(CO2)2(SO3) (P21, No. 4), (113) surface
functional: r2SCAN+rVV10
γ_surf: 0.14 J/m^2

nickel chromium oxide (NiCrO4) (Cmcm, No. 63), (111) surface
functional: r²SCAN
γ_surf: 0.79 J/m^2

(114) scheelite DyVO4 surface
functional: r²SCAN
γ_surf: 1.03 J/m^2

(21-31) intermetallic BaPt2Au3 surface (P6/mmm, No. 191)
functional: r²SCAN
γ_surf: 1.05 J/m^2